DFT results

orthorhombic CaSn2O3 in Pnma by DD-r²SCANH with spin-orbit coupling => calculated electronic band gap 2.01 eV
cubic NaBaAlH6 in F-43m by HSE06 => calculated direct band gap 3.93 eV